Simulation summary

Formula & Symmetry & Case & Theory & Remark & Result & experiment \\
\hline
Sr8Pt3Au5As8 & Amm2 & - & PBE & - & V/N 25.0 Å^3/atom & - \\
NaCl-type silver chloride & - & - & PBEsol0 & - & computed band-gap energy 2.98 eV & band gap 3.2 eV (indirect) \\
Cs2PbSnBr4Cl2 & I4/mmm & - & AM05 & doubtful: it includes the strain energy of another functional's geometry & mixing energy relative to Cs2PbSnBr6 and Cs2PbSnCl6 in the Fm-3m structure 1.352 meV/atom & - \\
(11-20)-oriented ordered In0.4Ga0.2Al0.4P surface & R3m & thickness t = 6.0 Å & PBE & - & average nearest-neighbor distance ⟨dNN⟩ 2.396 Å; slab thickness between the outermost nuclei 4.688 Å; minimum interatomic distance 2.328 Å & - \\
(100)-oriented YAgTe2 surface & P-421m & thickness t = 3.5 Å & LDA & - & VBM depth below vacuum 5.00 eV & - \\
Ga4Al2P5Sb & P1 & neutral vacancy on the Ga sublattice (V_{Ga}) (site 2 of 4), 24-atom supercell & PBEsol & - & computed largest Eg near the Fermi energy 0.526 eV; computed occupied-unoccupied gap 0.000 eV & - \\
(010)-oriented NbW2Mo surface & Cmm2 & thickness t = 9.0 Å & r2SCAN & - & density of states N(E) averaged over approximately EF ± 0.2 eV 0.690 states/eV per atom & - \\
In2GaAs3 & P3m1 & P-on-As substitution (P_{As}) (site 2 of 6), on 1 of 18 sublattice sites & PBEsol & - & unit-cell edge length a 4.185 Å; unit-cell parameter c 20.77 Å; average of the 4 shortest interatomic distances from the doping site 2.539 Å; lattice volume change on a per-atom basis -0.532 % & - \\
(0001)-oriented Ti3N2 surface & R-3c & thickness t = 7.2 Å & PBEsol & - & work function φ 4.67 eV & - \\
Mg4ZnO5 & C2/m & neutral O vacancy (next to 5 Mg and 1 Zn), 30-atom cell, from the pure elements & MACE-MPA-0 (machine-learned potential) & - & defect formation enthalpy ΔHf 6.67 eV & - \\
rutile SnO2 & P42/mnm & - & r2SCAN & doubtful: it includes the strain energy of another functional's geometry & heat of formation -1.96 eV atom⁻¹ & formation enthalpy -138.8 kcal/mol, or -2.006 eV/atom (rutile) \\
ZrPtSi2 & Pmn21 & - & rev-vdW-DF2 & doubtful: it includes the strain energy of another functional's geometry & heat of formation -0.66 eV atom⁻¹ & - \\
magnesium silicon nitride & P3m1 & S-on-N substitution (S_{N}) (3-fold site), on 1 of 18 sublattice sites & r2SCAN0+D4 & doubtful & net spin magnetic moment per cell 0.250 μB; highest spin moment of any atom 0.005 μB & - \\
MoCrSi2 & P21 & - & PBEsol & - & heat of formation -0.36 eV atom⁻¹ & - \\
ordered HfNiSi0.75Ge0.25 & P-43m & neutral interstitial Ge (Ge_{i}), 24-atom supercell & PBE & - & maximum displacement of a host atom from its unrelaxed position 0.161 Å & - \\
LaY3Se4 & Pm-3m & Sr-on-La substitution (Sr_{La}), x_Sr = 12.5% & r2SCAN & - & unit-cell edge length a 5.859 Å; average of the 6 shortest interatomic distances from the doping site 2.915 Å; lattice volume change on a per-atom basis 0.150 % & - \\
Cd2ZnS3 & C2 & - & PBEsol & - & V/N 22.7 Å^3/atom & - \\
quartz (silica) & P3121 & (0001)-oriented surface, thickness t = 12.7 Å & PBEsol & - & average nearest-neighbor distance ⟨dNN⟩ 1.611 Å; slab thickness between the outermost nuclei 11.85 Å; minimum interatomic distance 1.529 Å & - \\
MgZn2S3 & Cc & (010) surface, 11.5 Å film & PBEsol & - & computed Eg^dir 2.971 eV & - \\
copper diselenide & Pnnm & neutral Se-on-Cu antisite (Se_{Cu}), 24-atom supercell & PBEsol & - & mean radial displacement of the defect's first coordination shell (positive outward) 0.161 Å; maximum displacement of a host atom from its unrelaxed position 0.186 Å & - \\
(001)-oriented stannous fluoride surface & P41212 & thickness t = 10.7 Å & PBE0@PBE & - & computed band-gap energy 5.09 eV & - \\
HfSeTe & - & Nb-on-Hf substitution (Nb_{Hf}) in a sheet, x_Nb = 25% & PBEsol & - & density of states N(E) averaged over approximately EF ± 0.4 eV 0.370 states/eV per atom & - \\
(100)-oriented LaCu2Si2 surface & I4/mmm & thickness t = 8.2 Å & rSCAN & - & density of states N(E) averaged over approximately EF ± 0.2 eV 0.453 states/eV per atom & - \\
LiAgTe & F-43m & - & PBEsol & - & unit-cell edge length a 6.502 Å; ρ_calc 5.858 g/cm3; average nearest-neighbor distance ⟨dNN⟩ 2.815 Å; minimum interatomic distance 2.815 Å & - \\
(010)-oriented CdZn2O3 surface & Imm2 & thickness t = 15.3 Å & PBE & - & average nearest-neighbor distance ⟨dNN⟩ 2.001 Å; slab thickness between the outermost nuclei 13.79 Å; minimum interatomic distance 1.879 Å & - \\
(100)-oriented θ-alumina surface & C2/m & thickness t = 22.9 Å & PBE & doubtful: it includes the strain energy of another functional's geometry & γ_surf 0.59 J/m^2 & Al2O3 (phase not stated): mean surface energy 0.9 J/m² \\
ordered Mg0.2Cd0.4Zn0.4S & R3m & Te-on-S substitution (Te_{S}) (site 2 of 5), on 1 of 20 sublattice sites & r2SCAN & - & unit-cell edge length a 4.002 Å; unit-cell parameter c 49.54 Å; average of the 4 shortest interatomic distances from the doping site 2.636 Å; lattice volume change on a per-atom basis 2.047 % & - \\
(010)-oriented AuCuSn2 surface & Pnnm & thickness t = 3.6 Å & PBEsol & - & work function φ 4.42 eV & - \\
ordered GaAl0.5In0.5O3 & R3 & Si-on-Ga substitution (Si_{Ga}) (site 2 of 2), on 1 of 8 sublattice sites & PBEsol & - & unit-cell edge length a 5.091 Å; unit-cell parameter c 13.59 Å; average of the 6 shortest interatomic distances from the doping site 1.858 Å; lattice volume change on a per-atom basis 0.105 % & - \\
MgSn5O6 & Pmm2 & 2D form, 2 layers thick & rVV10 & - & CBM effective mass 0.66 m₀ & - \\
ordered Hf0.25Zr0.75O2 & Pmm2 & Y-on-Zr substitution (Y_{Zr}) (site 2 of 2), on 1 of 6 sublattice sites & SCAN & - & net spin magnetic moment per cell 1 μB; highest spin moment of any atom 0.134 μB & - \\
GaAlO3 & R3c & neutral Li interstitial defect (Li_{i}), 40-atom supercell & PBEsol & - & maximum displacement of a host atom from its unrelaxed position 0.290 Å & - \\